We ran r2SCAN+rVV10 on K2Se5 in P2_12_12_1, no. 19 and found that its magnetic moment per atom is 0.0 μ_B/atom. We ran r2SCAN+rVV10 on the (11-1) surface of H-LaBO3 in P21/m and found that its ionization energy is 6.1 eV.